## a-Al2O3 with OH coverage of 7.2 nm⁻², surface Al atom (bonded to 5 O, and to N of the adsorbate; 1.9 Å below the adsorbate-free surface's top heavy atom) beside intact adsorbed benzotriazole, areal coverage of 0.90 per square nanometer
r2SCAN+rVV10 results
remark: one small patch, and a learned potential made the glass; the surface is metastable, as it has a lower form
shortest Al–O bond length: 1.83 Å
largest bonded Al–O distance: 2.13 Å
surface–adsorbate Al–N bond length: 2.11 Å